Within ωB97X-D3(BJ), the vapor-phase conversion of RhH(PF<sub>3</sub>)<sub>3</sub> into RhH<sub>3</sub>(PF<sub>3</sub>)<sub>3</sub> via H<sub>2</sub> oxidative addition is found to have a Hirshfeld partial charge on the Rh atom of the first reactant of -0.06 e, a d(H–H) of the reacting bond in the second reactant of 0.76 Å and a Mayer bond order of the reacting H–H bond in the second reactant of 1.00.

Within ωB97X-D3(BJ), the vapor-phase conversion of RhCl(CO) into RhH(SH)Cl(CO) via H<sub>2</sub>S oxidative addition is found to have a Hirshfeld partial charge on the Rh atom of the first reactant of 0.40 e, a length of the sulfur–hydrogen bond that reacts in the second reactant of 1.34 Å, a Mayer bond order of the reacting S-H bond in the second reactant of 0.99 and a Hirshfeld charge of the sulfur atom in the second reactant of -0.13 e.